{"compound": "Sc₃C", "space_group": "R3̄m", "method": "DFT-r2SCAN", "cell volume per atom [Å³ per atom]": 19.9}
{"compound": "TiRh4ZnCdAl", "space_group": "P4/mmm", "system": "1 + 1 superlattice", "method": "DFT-r2SCAN", "heat of formation [eV atom⁻¹]": -0.71}